Simulation summary

compound, space group, case, functional, remark, result
otherwise clean Si(001)-(2×1) with one subsurface Ge atom directly below the reaction site, -, "reaction Cl* + H* → HCl(g) (recombinative desorption) at neighbouring atoms of two dimers in one row (Si-Cl and Si-H), slab model with a 2.36 nm² lateral cell", r²SCAN+rVV10, not checked against measurements, reaction energy ΔE_r to the isolated products 2.82 eV
"coherent, periodic multilayer of rock-salt-type MgO and BeO with layers parallel to (110)", -, "3/1 cation-layer stacking, stress-free", LDA, not checked against measurements, energy with respect to 0.75 rock-salt MgO + 0.25 wurtzite BeO 263.8 meV per formula unit
GaAl7N8, "Cm, No. 8", "Si dopant on a N site (Si_N), ordered alloy structure, 2a position with a local environment of 3 Al and 1 Ga, site–neighbour distances averaging 1.91 Å", DD-RSH-CAM, this charge state isn't settled, "shortest Si–Al bond length, q = +1 2.27 Å; Si dopant offset from the lattice site at q = +1 0.09 Å; shortest Si–Al bond length, q = 0 2.22 Å; Si dopant offset from the lattice site at q = 0 0.10 Å; shortest Si–Al bond length, q = -1 2.20 Å; Si dopant offset from the lattice site at q = -1 0.03 Å"
formation of MoN(CO)2* and CO* from MoN(CO)3* on the Mo/N-terminated (001) facet of β-phase Mo2N, -, -, harmonic transition-state theory on RPBE//rev-vdW-DF2, "no saddle, and the path may rise further", "lg(k_fwd/s⁻¹) at 200 °C 7.8; lg(k_fwd/s⁻¹) at 300 °C 8.7; lg(k_fwd/s⁻¹) at 400 °C 9.3; log10 k_b (s⁻¹ per site, unit coverages) at 300 °C 5.8"
the reaction CH3NCO* → CH3N* + CO* on Ru(10-11), -, -, harmonic transition-state theory on optB88-vdW//rev-vdW-DF2, the same calculation in rev-vdW-DF2 missed its lab check on barriers, "lg(k_fwd/s⁻¹) at 200 °C 9.1; lg(k_fwd/s⁻¹) at 300 °C 9.8; lg(k_fwd/s⁻¹) at 400 °C 10.4; log10 k_b (s⁻¹ per site, unit coverages) at 300 °C -1.1; log10 of the reactive sticking probability at 300 °C 0.0"
gas-phase dissociation i-C4H10 → iBu + H, -, parent molecule: isobutane, r²SCAN-D4//ωB97X-D3(BJ), not checked against measurements, D_0 4.09 eV
amorphous Al2O3 with 7.2 OH/nm², -, "reaction Mo(CO)6 → Mo(CO)5* + CO at a full inhibitor layer of ethanethiol (bound by EtSH + OH* → C2H5S* + H2O; 4.5 per nm²), less one molecule per cell,, surface cell area 1.11 nm², p = 10 Pa", transition-state theory on r²SCAN+rVV10, not checked against measurements; one patch of a glass that a learned potential made; the slab has a lower form; with estimated vibrations, "log10 of the net turnover frequency in s⁻¹ at 150 °C, neglecting competing reactions -7.8; log10 of the net turnover frequency in s⁻¹ at 250 °C, neglecting competing reactions -6.5; log10 of the net turnover frequency in s⁻¹ at 350 °C, neglecting competing reactions -5.6"
gas-phase reaction AlCl2(OMe) → AlCl(OMe) + Cl, -, -, PBE0-D3(BJ), -, Al-Cl bond distance to the departing ligand in the reactant complex 2.079 Å; total WMBO to the leaving ligand 0.94; k_rel (relaxed force constant) of the bond undergoing dissociation 270 N/m; net charge on the dissociating ligand in the undissociated reactant from Bader analysis -0.81 e; electronic dissociation energy to unrelaxed fragments 485 kJ mol⁻¹
interstitial oxygen in amorphous indium gallium zinc oxide (In:Ga:Zn = 10:1:1), -, "at a site where it rests at charge 0 as a peroxide ion, with O bonded to In at 2.12 Å, Ga at 2.15 Å, and O bonded to In at 2.17 Å, In at 2.18 Å, Fermi level at the conduction band minimum, against ½O2", HISS, "a learned potential made the glass; not checked against measurements, and a related check on crystals missed; a single hole may be bound too weakly; one site in one model; a lower form of another sort isn't counted", charged-state formation energy (q = -1) -0.14 eV
Al3Ti, I4/mmm, "0.2 at.% excess Al, D022 structure", RPBE + transition-state theory with r²SCAN vibrations, the same calculation in r2SCAN missed its lab check on diffusion in compounds; a lower path may exist, "E_a of Ti net-transport diffusivity (not tracer) at 300 °C, ∥ c 4.33 eV; log10 of the mass-transport (non-tracer) diffusion coefficient of Ti along the c axis in cm²/s at 100 °C -59.4; log10 of the mass-transport (non-tracer) diffusion coefficient of Ti along the c axis in cm²/s at 300 °C -39.2; log10 of the mass-transport (non-tracer) diffusion coefficient of Ti along the c axis in cm²/s at 400 °C -33.5"
bare (110) face of tungsten, -, "inhibitor layer of CF3C2H4SH (bound by CF3C2H4SH → C3H4SF3* + ½ H2), 1.48 nm² of surface per supercell", optB88-vdW//r²SCAN+rVV10, r2SCAN+rVV10 missed its lab check on layers' densities and losses; its electronic state is in doubt, saturation coverage θ_sat (filled until no sites remain or further molecules gain over 2.0 eV less than the first) 6.1 molecules per nm²
the aqueous cleavage of the Ge-O bond of GeH(GeH3)2-OH (a cluster model of germanium) by HF, -, "3 further explicit waters, etchant at 1 mol/L, associative path", PBE0-D3(BJ)/SMD//B3LYP-D4, this method missed its lab check; the change with temperature is unreliable, lg(k/s⁻¹) per bond from Eyring theory at 80 °C and c(etchant) = 1 mol/L 1.7
solute Cl at a Σ = 3 (110) twist boundary in BCC Mo, -, solute coverage of one atom per 0.84 nm², RPBE, only its sign in r2SCAN was checked against measurements, "Rice-Wang change in cleavage work per impurity atom (negative when embrittling), impurity at its minimum-energy site on either cleaved surface -5.39 eV"
"Pt/1H-MoSe2 monolayer with one upper-face Se monovacancy (one Pt atom, no substrate)", -, adsorbed from above, r²SCAN+rVV10, this method missed its lab check, z coordinate relative to the sheet's mid-plane 1.74 Å
Cl at the metal/ceramic-type coincidence boundary joining Rh(111) to the Si-terminated (111) face of 3C-SiC, -, "one impurity atom per 0.75 nm², near-coincidence match of 4:3 surface cells, in-plane rotation 30°, misfit accommodated by straining SiC 0.7% and 0.7%", PBEsol, "the same calculation in r2SCAN missed its lab check; an idealized interface, with no sites tried inside the SiC; the conductor would break within itself first", "Rice-Wang embrittlement energy per solute atom, signed negative for embrittlers and positive for cohesion enhancers, solute ending up on the Rh fracture surface -3.96 eV"
Si(001)-2×1 with all other surface sites capped by H, -, "gain peak (mostly the antisymmetric stretch of H bonded to two Si) in the infrared difference spectrum (after less before, reacting groups only, field normal to the surface, 20 cm-1 line width) of the step Cl* + H* → HCl(g) (with both atoms from the first of two neighbouring top atoms that aren't dimerised (SiH-Cl and SiH-H); each site atom also has an outer H), computational cell 2.4 nm² in area", r²SCAN+rVV10, the product may have lower forms, vibrational frequency in the harmonic approximation 1585 cm⁻¹